Computed values

| compound | system | method | remark | transition-state destabilisation relative to the clean surface, both energies referenced to the gas (positive = less stable) [eV] |
|---|---|---|---|---|
| the reaction N2H4* → NH2NH* + H* on Ru(10-15) precovered with 1.8 acac per nm² | 1.69 nm² cell, acac: acetylacetonate | RPBE//rev-vdW-DF2 | the clean surface's cell may differ in width | 0.20 |
| the reaction Si3H8* → SiH3SiH2SiH2* + H* on Co/Si-terminated CoSi(100) precovered with 1.9 (Cp) per nm² | 1.56 nm² cell | r2SCAN+rVV10//rev-vdW-DF2 | the same calculation in rev-vdW-DF2 missed its lab check on clean surfaces' barriers; the slab's lower magnetic state isn't used; the clean surface's cell may differ in width; the clean surface's value is doubtful | 0.43 |
| the reaction Ru(dmbd)(CO)3* → Ru(CH3C(CH2)C(CH2)CH2)(CO)3* + H* on Al-terminated RuAl(100) precovered with 1.2 dmbd per nm² | 1.61 nm² cell, dmbd: 2,3-dimethylbutadiene | RPBE//rev-vdW-DF2 | the barrier may be far too high, as the path may not begin at the reactant's lowest pose; it binds differently on the clean surface | 0.96 |
| reaction NiCp(NO)* → Ni(Cp)* + NO* on Si-terminated NiSi2(111) precovered with 7.8 Cl per nm² | slab area 1.15 × 10⁻¹⁴ cm² per cell | optB88-vdW//rev-vdW-DF2 | the same calculation in rev-vdW-DF2 missed its lab check on clean surfaces' barriers; the surface itself rearranges; the layer rearranges into a higher form than its reference, and a lower one may exist; only an estimate, as no saddle converged; it binds differently on the clean surface | 1.54 |
| the reaction Mo((CH3)3CN)2(N(CH3)2)2* → Mo((CH3)3CN)2(CH3NCH2)(N(CH3)2)* + H* on Mo(321) precovered with 5.4 Al per nm² | 1.67 nm² cell | rev-vdW-DF2 | this method missed its lab check on clean surfaces' barriers; the clean surface's value is doubtful | 1.70 |
| reaction Pt(CH3)3(Cp)* → Pt(cyclo[CCHCHCHCH])(CH3)3* + H* on Si-terminated PtSi(011) (axes b < a < c) precovered with 17.7 Pt per nm² | slab area 1.58 × 10⁻¹⁴ cm² per cell | RPBE//rev-vdW-DF2 | the surface itself rearranges; the clean surface was searched harder than the layer; it binds differently on the clean surface | -0.20 |
| the reaction NbCl5* → NbCl4* + Cl* on Si-terminated NbSi2(10-12) precovered with 16.9 Nb per nm² | 1.53 nm² cell | r2SCAN+rVV10//rev-vdW-DF2 | the same calculation in rev-vdW-DF2 missed its lab check on clean surfaces' barriers; the surface itself rearranges; counts from the reactant's rearranged layer; the top may be too high, as its layer is in a higher form than the reactant's; the layer is metastable; only an estimate, as no saddle converged; the clean surface's value is doubtful; the top lies below the separated reactants or products | -4.75 |
| dissociation of adsorbed SiH4 into adsorbed SiH3 and H on Ni/Si-terminated NiSi(111) with 6.9 preadsorbed Cl atoms per nm² | slab area 1.16 × 10⁻¹⁴ cm² per cell | optB88-vdW//rev-vdW-DF2 | the same calculation in rev-vdW-DF2 missed its lab check on clean surfaces' barriers; it binds differently on the clean surface; the clean surface's value is doubtful | 0.25 |
| the reaction SiH2Cl2* → SiH2Cl* + Cl* on Si-terminated CoSi2(111) precovered with 9.0 Cl per nm² | 1.12 nm² cell | r2SCAN+rVV10//rev-vdW-DF2 | the same calculation in rev-vdW-DF2 missed its lab check on clean surfaces' barriers; the barrier may be too high, as the path starts above the reactants' lowest state; may include a further rebuilding of the surface; the clean surface was searched harder than the layer; it binds differently on the clean surface | 2.53 |
| cleavage of SiH2I2* into SiH2I* and I* on CsCl-structured RuSi(110) with Ru/Si termination and 5.1 preadsorbed I per nm² | slab area 0.97 × 10⁻¹⁴ cm² per cell | optB88-vdW//rev-vdW-DF2 | the same calculation in rev-vdW-DF2 missed its lab check on clean surfaces' barriers; the barrier may be too low, as DFT didn't follow the whole path; it binds differently on the clean surface; the clean surface's value is doubtful | 1.74 |
| the reaction Si3H8* → SiH3SiH2SiH2* + H* on Si-terminated MnP-type RhSi(011) (axes b < a < c) precovered with 4.4 CH2CHCH2 per nm² | 1.58 nm² cell | RPBE//rev-vdW-DF2 | the layer rearranges into a higher form than its reference, and a lower one may exist; the clean surface was searched harder than the layer; it binds differently on the clean surface | 2.53 |
| bond cleavage in Ti(CH3)Cl3* giving Ti(CH3)Cl2* + Cl* on Si-terminated C54-TiSi2(111) after preadsorption of 5.9 I atoms nm⁻² | slab area 1.36 × 10⁻¹⁴ cm² per cell | r2SCAN+rVV10//rev-vdW-DF2 | the same calculation in rev-vdW-DF2 missed its lab check on clean surfaces' barriers; the layer has a lower arrangement that the search missed; it binds differently on the clean surface | 0.18 |